Computed values

When UNi2Ga (P63/mmc) is calculated with r2SCAN, the maximum local magnetic moment is 1.88 μ_B, the magnetization is 0.00 T, the unsigned degree of spin polarisation at E_F is 0.0 % and the magnetic energy difference ΔE = E_other − E_FM (lowest-energy other order) is -24 meV per magnetic atom.
We ran r2SCAN0 on Mg2BeF6 (P312) and found that its volume per atom is 9 Å³/atom.